Computed values

rhodium incorporated at one Si lattice site 1.9 Å beneath the NbSi2(10-12) surface (Si-terminated) was studied in RPBE on rescaled rev-vdW-DF2 geometries (remark: the same calculation in rev-vdW-DF2 missed its lab check on pure metals), where its Rh_Si defect formation energy with chemical potentials from solid Rh and solid Si equals 0.85 eV and its E_segr from a like site at 4.1 Å depth to this site (negative if exothermic) equals -0.46 eV.
A neutral Pb atom on Si's site in biaxially strained (−1.5%) clean Si(001)-(2×1) (2.29 nm² surface cell) was studied in rev-vdW-DF2//r²SCAN+rVV10 (remark: r2SCAN+rVV10 missed its lab check), where its segregation energy to the first (top) atomic layer from the 9th (negative = energetically favored) equals -1.93 eV, its segregation energy from the ninth to the second atomic layer, negative if favourable equals -0.66 eV, its layer-9-to-layer-3 segregation energy, inter-row position, negative values favour segregation equals -0.41 eV, its third-layer segregation energy under a dimer row, referenced to the ninth layer, negative if favourable equals -0.34 eV, its layer-9-to-layer-4 segregation energy, inter-row position, negative values favour segregation equals -0.32 eV and its segregation energy from layer 9 to layer 4 (beneath a dimer row), negative if favorable equals 0.03 eV.
Within DD-PBE0 + transition-state theory with r²SCAN prefactors, H at an interstitial site in amorphous In-Zn oxide (In:Zn = 1:2 at. ratio) (mean across samples) (remark: a learned potential made the glass; the activation energy is too high, to judge by measurements) is found to have a log10 D (cm²/s) at 100 °C, EF at the CBM, with trapping in charge state -1 of -17.1, a log10 D (cm²/s) at 200 °C, EF at the CBM, with trapping in charge state -1 of -13.7, a log10 D (cm²/s) at 300 °C, EF at the CBM, with trapping in charge state -1 of -11.5 and a log10 D (cm²/s) at 400 °C, EF at the CBM, with trapping in charge state -1 of -10.0.
the second transition state in the aqueous cleavage of the Al-O bond of Al(OH)2(H2O)-OAl(OH)2(H2O) (a cluster model of Al2O3) by acetic acid (3 further explicit waters, etchant at 1 mol/L, a path on which the metal first binds the new group; at this point: Al-O breaks) was studied in B3LYP-D4/C-PCM, where its magnitude of the imaginary wavenumber equals 104 cm-1.
gaseous GeMe2(SiH3) (name: dimethyl(silyl)germanium) was studied in binary-encounter-Bethe (BEB) theory on G0W0 levels//ωB97X-D3(BJ) (remark: this method missed its lab check), where its maximum total ionisation cross section by electron impact equals 15.5 Å².
interstitial O close to the interface of Al2O3 on the Ga-terminated (001) surface of GaAs (8.1 Å into the GaAs from interface 2, the lower cation-terminated (001) face of GaAs against Al2O3, bonded to 1 As + 1 Ga at charge 0, bonded to 4 Ga at charge -2) was studied in DFT (r2SCAN) (remark: one site in one model; one charge is only metastable; the same calculation in HSE06 missed its lab check), where its thermodynamic charge-state transition energy (0/-2) from the valence band top of GaAs equals 0.92 eV.
An In atom (with a share of the trapped electrons; neighbours O at 2.16, 2.21 and 2.33 Å; H at 1.91 Å; nearest metal Ga at 2.55 Å; 1.74 Å from the defect) at an O vacancy holding one H (charge -1; as H on metal; the missing O was bonded to 2 In, 1 Ga and 1 Zn; nearest metals In at 1.7 Å, Zn at 2.2 Å, Ga at 2.3 Å, In at 3.1 Å and Ga at 3.4 Å) in a-In–Ga–Zn–O with cation ratio In:Ga:Zn = 2:3:1 was studied in HSE06 ΔSCF on r²SCAN geometries (remark: not checked against measurements; a learned potential made the glass; it may ionize in a larger cell; metals trap two of the electrons, and in HSE06 such forms are almost never as stable as charge +1; without the cell's charged background, about 0.2 eV higher per unit of positive charge), where its ΔBE(In 3d) relative to the In mean in the defect-free film equals -0.45 eV.
Al on Ga's site next to Be on Ga's site in wurtzite GaN [P63mc] (net spin 1 μB at charge 0 and 0 μB at charge -1) was studied in DD-r²SCAN, where its configuration coordinate displacement ΔQ for the 0/-1 transition equals 2.76 amu^½ Å and its maximum atomic displacement between charge states 0 and -1 equals 0.47 Å.
a van der Waals heterostructure of monolayer SnS2 on polar monolayer Al2Se3 (α-In2Se3 structure) (1×1-on-1×1 interface, polar layer strained to the common lattice, its dipole oriented away from the SnS2 adjoining its hexacoordinate side) was studied in r²SCAN+rVV10 (remark: not checked against measurements), where its valence-band offset ΔEv (SnS2 minus polar layer) equals -0.454 eV, its SnS2 VBM with respect to the vacuum level below the polar layer equals -5.059 eV, its energy of the SnS2 conduction band minimum minus that of the polar layer equals -0.348 eV and its SnS2 CBM referenced to the vacuum level on the polar-layer side equals -3.104 eV.
Within r²SCAN-D4//ωB97X-D3(BJ), the gas-phase dissociation Ru(CO)2(tBu-dad) → Ru(CO)(tBu-dad) + CO (tBu-dad: 1,4-di-tert-butyl-1,4-diazabutadiene) (remark: not checked against measurements; a ground state's spin is unsure) is found to have a bond cleavage energy at 0 K of 2.05 eV.
Within DFT (r2SCAN), Rh substituting for Si at the vacancy-type Frank partial dislocation in silicon [Fd-3m] (Burgers vector 1/3⟨111⟩, line along ⟨110⟩, fault plane (111), core structure: 5/7 ring, with every atom fourfold, one defect per 15.4 Å of line) (remark: not checked against measurements) is found to have a Fermi level above the bulk VBM at which the defect at the core changes between charge states +1 and 0 of 0.19 eV, a +1/0 charge-state transition energy in the bulk crystal, away from the dislocation, referenced to the bulk valence band edge of 0.43 eV and a 0/-1 charge-state transition energy in the bulk crystal, away from the dislocation, referenced to the bulk valence band edge of 0.72 eV.
A self-supporting film (orientation (010), thickness 1.7 nm) of hafnium disilicide [Cmcm] ([001] transport at 300 K, 11 atomic layers, two Si-terminated surfaces with an as-cut outer Si–Hf interlayer distance of 2.10 Å) was studied in RPBE on rescaled r²SCAN geometries (remark: not checked against measurements), where its ballistic Landauer conductance per unit width at μ − EF = -0.2 eV equals 13.2 G₀/nm, its ballistic Landauer conductance per unit width at μ − EF = -0.1 eV equals 13.2 G₀/nm, its ballistic Landauer conductance per unit width at μ − EF = +0.1 eV equals 11.6 G₀/nm and its ballistic Landauer conductance per unit width at μ − EF = +0.2 eV equals 11.4 G₀/nm.
An O atom (bonded to 1 In and 2 Ga; to 2 In and 2 Ga without the defect; 3.60 Å from the defect) at an O vacancy holding one H (charge +1; as H on metal; the missing O was bonded to 2 In and 2 Zn; nearest metals Zn at 1.7 Å, Zn at 1.8 Å, In at 2.5 Å, In at 2.7 Å and Zn at 3.6 Å) in amorphous In-Ga-Zn oxide (In:Ga:Zn = 3:1:1) was studied in DFT (r2SCAN) (remark: such values missed their lab check; a learned potential made the glass), where its electric quadrupole coupling constant C_Q of the O-17 nucleus equals 4.99 MHz and its quadrupole asymmetry parameter η equals 0.21.
Within LAK on r²SCAN geometries, an O atom (bonded to 2 Ga and 1 Zn; 3.71 Å from the defect) at an O vacancy (charge 0; the missing O was bonded to 2 Ga and 1 Zn; nearest metals Ga at 1.5 Å, Ga at 1.6 Å, Zn at 3.3 Å, Ga at 3.3 Å and Ga at 3.5 Å) in a-Ga-Zn-O (cation ratio Ga:Zn = 2:1) (remark: such values missed their lab check; a learned potential made the glass) is found to have an electric quadrupole coupling constant C_Q of the O-17 nucleus of 4.95 MHz.
The vacancy–Sr complex (V_O–Sr_La) in hexagonal lanthanum oxide [P-3m1] (charge 0, spin 1/2, on the O site with 6 La at a mean 2.73 Å, about Cs symmetry, nucleus: La with 7 O at 2.35 to 2.73 Å, 5.52 Å from the atom with the most spin) was studied in PBEsol on HSE06 geometries (remark: the isotropic part lacks core polarization), where its isotropic HFCC for lanthanum-139 equals 13.0 MHz and its anisotropic ¹³⁹La hyperfine coupling constant b (A∥ = a + 2b) equals 0.15 MHz.
Within r²SCAN molecular dynamics, a recoiling F atom in AlF3 (α-AlF3 structure, bonded to 2 Al, 176-atom cell at 0 K, kicked about 3° off [-1010], 78° from pointing at a bonded neighbour, on a line that passes 0.2 Å from the F atom 3.4 Å ahead, one trajectory after a recoil of 20.6 eV) is found to have an excess potential energy over the defect-free crystal at t = 3.11 fs of 0.79 eV, an excess potential energy over the defect-free crystal at t = 4.67 fs of 1.60 eV, an excess potential energy over the defect-free crystal at t = 6.25 fs of 2.60 eV, an excess potential energy over the defect-free crystal at t = 9.51 fs of 4.90 eV, an excess potential energy over the defect-free crystal at t = 13.91 fs of 8.55 eV and an excess potential energy over the defect-free crystal at t = 20.28 fs of 12.07 eV.
the transition state of the gas-phase protolysis Rh(CH2CHCHCH2)Cp + HI → Rh(CH2CHCHCH2)I + CpH (singlet pathway) was studied in ωB97X-D3(BJ), where its incipient H–C bond distance equals 1.26 Å and its BO_Mayer(H–C) of the forming bond equals 0.58.
Within LAK on r²SCAN geometries, an In atom (neighbours O at 2.11, 2.14, 2.20 and 2.53 Å; nearest metal In at 3.30 Å; 2.01 Å from the defect) with the most spin in its sphere at an O vacancy holding one H (charge 0; as H on metal; the missing O was bonded to 2 In and 1 Ga; nearest metals In at 2.0 Å, Ga at 2.2 Å, Ga at 2.9 Å, In at 3.3 Å and In at 3.6 Å) in amorphous In-Ga oxide (In:Ga = 3:1) (remark: a learned potential made the glass; it may ionize in a larger cell; this form is never the stable one in HSE06) is found to have an atomic s spin population ρs in the PAW sphere of 0.222 electrons, a p-electron spin moment of the atom within its PAW sphere of 0.074 electrons and a d contribution to the atomic spin moment inside the PAW sphere of -0.009 electrons.
Within DFT (r2SCAN), a trivalent silicon defect bonded to three carbon atoms near the interface of SiO2 on the polar faces of 4H-SiC (0.8 Å into the 4H-SiC from interface 1, the Si face, (0001), of 4H-SiC against SiO2, total charge 0, reaction: Si• + H2S → Si-SH + H) (remark: one path at one site in one model; more than one step, with one saddle converged; not checked against measurements) is found to have a forward energy barrier of 1.60 eV.
the elementary step HCOOH* → COOH* + H* on PF3-covered Mo(110) with 3.6 preadsorbed PF3 per nm² (surface cell area 1.12 nm²) was studied in r²SCAN+rVV10//rev-vdW-DF2 (remark: the same calculation in rev-vdW-DF2 missed its lab check on clean surfaces' barriers; any barrier to entering the layer is left out), where its transition-state energy relative to the gas-phase reactant equals -1.61 eV.
A Ti dopant on a Ga site in β-gallium oxide [C2/m] (Ga site with 6 O ligands, mean bond length 2.00 Å, net spin moment 0 μB when the charge is +1 and 1 μB when it is 0) was studied in HISS (remark: the host also self-traps holes; such values missed their lab check), where its classical (Franck-Condon) emission energy for radiative hole capture at charge 0 equals 2.57 eV and its vertical photoionization energy for hole emission from charge state +1 equals 4.94 eV.
Within RPBE//rev-vdW-DF2, the SiH2CH3–H bond-breaking step SiH3CH3* → SiH2CH3* + H* on Si-terminated CoSi2(111) with 3.6 CO nm⁻² preadsorbed (surface cell area 1.12 nm²) (remark: not checked against measurements) is found to have a ΔEr (each adsorbed species calculated separately) of -0.18 eV.
Within r²SCAN molecular dynamics, the oxygen recoil atom in IGZO (layered structure with Ga/Zn ordering, lattice parameters b < a < c, bonded to 1 Ga and 3 In, 182-atom cell, 0 K, knock-on direction roughly 3° off [-100], 28° away from the nearest bond direction, path passing 1.1 Å from the In atom 2.0 Å ahead, one trajectory after a 22.6 eV recoil) (remark: may be off, as a trajectory didn't conserve energy well) is found to have a PKA displacement at t = 27.87 fs of 2.49 Å, a PKA displacement at t = 41.47 fs of 2.70 Å, a PKA displacement at t = 61.81 fs of 2.77 Å, a PKA displacement at t = 94.44 fs of 2.67 Å, a PKA displacement at t = 140.98 fs of 2.34 Å and a PKA displacement at t = 210.35 fs of 1.73 Å.
Within r²SCAN+rVV10, the reaction Si-O + HBr → Si-Br + H-O of one molecule with one Si-O bond in amorphous HfSiO4 network (one 1.61 Å bond selected for a low-lying TS, attacked Si [4 O], leaving O [1 Si, 1 Hf], angle 109° to the bond, product) (remark: a learned potential made the glass; other bonds change too; the attacked bond doesn't fully break) is found to have a net charge on the attacked Si by Bader partitioning of 3.16 e, a net atomic charge of the leaving O from Bader analysis of -1.44 e, a partial charge (Bader) on the molecule's Br of -0.65 e and a transferred-H Bader charge of 0.67 e.
Within LAK on r²SCAN geometries, an O atom (bonded to 2 In and 2 Zn; 3.90 Å from the defect) at interstitial H (charge +1; as a hydroxyl; nearest metals Zn at 2.4 Å, Zn at 2.4 Å, Zn at 2.6 Å, Zn at 2.6 Å and In at 2.6 Å) in a-In-Zn-O (cation ratio In:Zn = 1:3) (remark: such values missed their lab check; a learned potential made the glass) is found to have an electric quadrupole coupling constant C_Q of the O-17 nucleus of 0.44 MHz.
An added O atom (bonded to 1 Si at 1.58 Å and 1 Ti at 1.84 Å with an angle of 134°; 1.8 Å into the amorphous SiO2 from the electrode's outer plane) at interstitial O (1.8 Å into the amorphous SiO2 from the electrode's outer plane) in a stack of sandwich of non-crystalline SiO2 between TiN(001) slabs (oxygen content raised by 1.7 atoms per nm²) was studied in r²SCAN ΔSCF (remark: atoms' shifts narrowly missed their lab check; one small model of the interface; the shift's zero is unsure by a few tenths of an eV), where its ΔBE(O 1s) vs. the defect-free a-SiO2 average at 3–5.5 Å from the metal equals -2.18 eV.
Within r²SCAN+rVV10//rev-vdW-DF2, Al(CH3)3Cl* → Al(CH3)3* + Cl* on the Al-terminated D0₂₃ ZrAl3(110) surface (remark: the same calculation in rev-vdW-DF2 missed its lab check) is found to have a forward activation barrier from the adsorbed reactant of 0.67 eV.
Re on Al's site in CuAu-ordered GaAlAs2 [P-4m2] (an ordered alloy, in the growth that favours it most, with chemical potentials relative to the elements of 0 eV for Re and -1.09 eV for Al) was studied in r²SCAN with HSE06 band edges (remark: not checked against measurements), where its formation energy at the VBM for charge state +2 equals 1.81 eV, its formation energy at the VBM for charge state +1 equals 1.94 eV, its formation energy at the VBM for charge state 0 equals 2.52 eV, its formation energy at the VBM for charge state -1 equals 4.29 eV and its ΔHf (EF = E_VBM + Eg/2) equals 2.52 eV.
Pb_1 on Cu(110) was studied in transition-state theory on PBEsol with r²SCAN+rVV10's prefactor (remark: the same calculation in r2SCAN+rVV10 missed its lab check on barriers; the prefactor is assumed, and may be tenfold off), where its rate per path of the adatom exchange mechanism with a surface-layer atom at 25 °C equals 68000 s⁻¹, its rate per path of the adatom exchange mechanism with a surface-layer atom at 100 °C equals 1.9e+06 s⁻¹, its rate per path of the adatom exchange mechanism with a surface-layer atom at 250 °C equals 8.5e+07 s⁻¹ and its rate per path of the adatom exchange mechanism with a surface-layer atom at 400 °C equals 7e+08 s⁻¹.
Within DFT (r2SCAN), B substituting for Si at the metastable form of the coincidence interface of Si-terminated NiSi2(111) with N-terminated TiN(111) (one solute atom per 0.88 nm², matched at 7:12 surface cells, rotated by 10.9°, TiN strained by -2.8% and -2.8%) (remark: not checked against measurements; an idealized interface, with no sites tried inside the TiN; the clean interface may be only metastable; the fracture surfaces are metastable; the conductor would break within itself first) is found to have an E_seg,FS (substitutional site in bulk NiSi2, solute on the NiSi2 fracture surface, negative if favourable) of -0.45 eV.
Within DFT (r2SCAN), H_i at the 30° Sb-core Shockley partial in aluminum antimonide [F-43m] (Burgers vector 1/6⟨112⟩, line along ⟨110⟩, glide plane (111), core structure: glide set, with its core atoms paired along the line, one defect per 17.5 Å of line) (remark: this method missed its lab check in Si; the core shifts or is rebuilt, so it depends on the defects' spacing; includes the potential of a charged line, which depends on the cell) is found to have an Eb to the dislocation (Eb > 0 attractive), EF − E_VBM = 0.14 eV of 0.23 eV and an Eb to the dislocation (Eb > 0 attractive), EF − E_VBM = 0.78 eV of 0.91 eV.
An In atom (bonded to 5 O; 3.60 Å from the defect) at an O vacancy (charge 0; the missing O was bonded to 3 In; nearest metals In at 2.0 Å, In at 2.3 Å, In at 2.6 Å, Zn at 3.2 Å and Zn at 3.3 Å) in a-In-Zn-O (cation ratio In:Zn = 1:1) was studied in DFT (r2SCAN) (remark: such values missed their lab check, which had only other elements; a learned potential made the glass; it may ionize in a larger cell), where its ¹¹⁵In quadrupolar coupling constant C_Q equals -285 MHz and its quadrupole asymmetry parameter η equals 0.62.